Computed values

* reaction Ru(cymene)(chd)* → Ru(cyclo[C(C(CH3)2)CHCHC(CH3)CHCH])(chd)* + H* on Ru(0001) precovered with 7.5 O per nm², 1.59 nm² cell, chd: 1,3-cyclohexadiene, cymene: p-cymene: optB88-vdW//rev-vdW-DF2 (remark: the same calculation in rev-vdW-DF2 missed its lab check on clean surfaces' barriers; it binds differently on the clean surface) coverage-induced shift of the transition-state energy from its clean-surface value, both relative to the gas phase 0.62 eV
* Si3H8* → SiH3SiH2SiH2* + H* on Ni/Si-terminated NiSi(111) with 1.9 Me-amd per nm², 1.54 nm² cell, Me-amd: N,N'-dimethylacetamidinate: rev-vdW-DF2 (remark: this method missed its lab check on clean surfaces' barriers; the layer rearranges into a higher form than its reference, and a lower one may exist; the search may have missed a lower arrangement of the layer; the saddle is mainly another motion than the bond's breaking; a reactant or product has no intact minimum; the clean surface's cell may differ in width; it binds differently on the clean surface) coverage-induced shift of the transition-state energy from its clean-surface value, both relative to the gas phase 0.44 eV
* reaction Ni(CH2CHCH2)(Cp)* → Ni(CH2CHCH)(Cp)* + H* on Si-terminated NiSi2(111) precovered with 5.2 CH2CHCH2 per nm², in-plane cell area 1.15 nm²: RPBE//rev-vdW-DF2 (remark: the layer has a lower arrangement that the search missed; the surface itself rearranges; counts from the reactant's rearranged layer; the top may be too high, as its layer is in a higher form than the reactant's; the search may have missed a lower arrangement of the layer; it binds differently on the clean surface) coverage-induced shift of the transition-state energy from its clean-surface value, both relative to the gas phase 2.40 eV
* reaction Co(tmeda)Cl2* → Co(CH3N(CH2)CH2CH2N(CH3)CH3)Cl2* + H* on Co/Si-terminated CoSi(100) precovered with 14.1 Si per nm², 1.56 nm² cell, tmeda: tetramethylethylenediamine: r2SCAN+rVV10//rev-vdW-DF2 (remark: the same calculation in rev-vdW-DF2 missed its lab check on clean surfaces' barriers; the surface itself rearranges; the energy of spin polarization is rev-vdW-DF2's; the clean surface was searched harder than the layer; the slab's lower magnetic state isn't used; it binds differently on the clean surface) coverage-induced shift of the transition-state energy from its clean-surface value, both relative to the gas phase 2.17 eV
* CH3OH(ads) → CH3(ads) + OH(ads) on Cl-covered Mo(110), initial Cl coverage 8.9 atoms nm⁻², in-plane cell area 1.12 nm²: r2SCAN+rVV10//rev-vdW-DF2 (remark: the same calculation in rev-vdW-DF2 missed its lab check on clean surfaces' barriers; the layer rearranges into a higher form than its reference, and a lower one may exist; it binds differently on the clean surface) coverage-induced shift of the transition-state energy from its clean-surface value, both relative to the gas phase 1.07 eV
* reaction Rh(hfac)(CO)2* + O* → Rh(hfac)(CO)* + CO2* on Rh(211) precovered with 5.6 O per nm², 1.78 nm² cell, hfac: hexafluoroacetylacetonate: RPBE//rev-vdW-DF2 (remark: the barrier may be too high, as the path starts above the reactants' lowest state; the clean surface's value is doubtful; the barrier may be too low, as DFT didn't follow the whole path; it binds differently on the clean surface; the clean surface's cell may differ in width) coverage-induced shift of the transition-state energy from its clean-surface value, both relative to the gas phase 3.08 eV
* the reaction SiH2I2* → SiH2I* + I* on Si-terminated CoSi2(111) precovered with 5.4 Co per nm², 1.12 nm² cell: RPBE//rev-vdW-DF2 (remark: the saddle has no imaginary mode on a rigid slab; the barrier may be too low, as DFT didn't follow the whole path; an earlier saddle may be higher; it binds differently on the clean surface) coverage-induced shift of the transition-state energy from its clean-surface value, both relative to the gas phase -2.26 eV
* surface step Al(C2H5)3(ads) → Al(C2H5)2(ads) + C2H5(ads) on Al/Sc-terminated Al3Sc(111) with a preadsorbed N(CH3)2 coverage of 3.4 nm⁻², in-plane cell area 1.16 nm²: r2SCAN+rVV10//rev-vdW-DF2 (remark: the same calculation in rev-vdW-DF2 missed its lab check on clean surfaces' barriers; the layer rearranges into a higher form than its reference, and a lower one may exist; it binds differently on the clean surface) coverage-induced shift of the transition-state energy from its clean-surface value, both relative to the gas phase 1.41 eV
* SiH2I2(ad) → SiHI2(ad) + H(ad) on Ni-terminated δ-Ni2Si(100) (axis lengths b < a < c) with Ni precoverage 22.9 nm⁻², in-plane cell area 1.05 nm²: rev-vdW-DF2 (remark: this method missed its lab check on clean surfaces' barriers; the saddle is mainly another motion than the bond's breaking; it binds differently on the clean surface; further bonds break past the saddle) coverage-induced shift of the transition-state energy from its clean-surface value, both relative to the gas phase 0.91 eV
* reaction HBr* → Br* + H* on Si-terminated Mo3Si(110) precovered with 7.4 Br per nm², in-plane cell area 1.35 nm²: rev-vdW-DF2 (remark: this method missed its lab check on clean surfaces' barriers; the layer rearranges into a higher form than its reference, and a lower one may exist; it binds differently on the clean surface) coverage-induced shift of the transition-state energy from its clean-surface value, both relative to the gas phase 1.12 eV
* reaction HF* → F* + H* on Si-terminated TaSi2(10-12) precovered with 19.6 F per nm², in-plane cell area 1.53 nm²: RPBE//rev-vdW-DF2 (remark: the layer has a lower arrangement that the search missed; the surface itself rearranges; counts from the reactant's rearranged layer; the top may be too high, as its layer is in a higher form than the reactant's; may include a further rebuilding of the surface; a lower path, on which other bonds change too, may exist; it binds differently on the clean surface) coverage-induced shift of the transition-state energy from its clean-surface value, both relative to the gas phase 1.92 eV
* HI* dissociation step to H* + I* on CoAl(110), Al/Co termination, 3.3 I per nm² precoverage, in-plane cell area 0.91 nm²: optB88-vdW//rev-vdW-DF2 (remark: the same calculation in rev-vdW-DF2 missed its lab check on clean surfaces' barriers; the saddle is mainly another motion than the bond's breaking; the clean surface's value is doubtful) coverage-induced shift of the transition-state energy from its clean-surface value, both relative to the gas phase -0.17 eV
* the reaction SiH3Cl* → SiH3* + Cl* on Si-terminated tetragonal MoSi2(112) precovered with 5.6 I per nm², 1.24 nm² cell: r2SCAN+rVV10//rev-vdW-DF2 (remark: the same calculation in rev-vdW-DF2 missed its lab check on clean surfaces' barriers; the barrier may be too high, as the path starts above the reactants' lowest state; the surface itself rearranges; the layer rearranges into a higher form than its reference, and a lower one may exist; the search may have missed a lower arrangement of the layer; it binds differently on the clean surface) coverage-induced shift of the transition-state energy from its clean-surface value, both relative to the gas phase 1.29 eV
* the reaction SiH3CH3* → CH3* + SiH3* on Si-terminated NbSi2(10-12) precovered with 3.9 N(CH3)2 per nm², 1.53 nm² cell: rev-vdW-DF2 (remark: this method missed its lab check on clean surfaces' barriers; the surface itself rearranges; the layer rearranges into a higher form than its reference, and a lower one may exist; the clean surface was searched harder than the layer; it binds differently on the clean surface) coverage-induced shift of the transition-state energy from its clean-surface value, both relative to the gas phase 1.38 eV
* the reaction HI* → H* + I* on Al/Rh-terminated RhAl(110) precovered with 4.9 I per nm², 1.01 nm² cell: r2SCAN+rVV10//rev-vdW-DF2 (remark: the same calculation in rev-vdW-DF2 missed its lab check on clean surfaces' barriers; a lower path, on which other bonds change too, may exist; it binds differently on the clean surface; the clean surface's value is doubtful) coverage-induced shift of the transition-state energy from its clean-surface value, both relative to the gas phase 0.81 eV
* decomposition of surface-bound IrH(CO)4 to surface-bound Ir(CO)4 and H on Ir(111) with 5.8 coadsorbed NH per nm², in-plane cell area 1.03 nm²: RPBE//rev-vdW-DF2 (remark: the layer rearranges into a higher form than its reference, and a lower one may exist; the clean surface's value is doubtful) coverage-induced shift of the transition-state energy from its clean-surface value, both relative to the gas phase 1.02 eV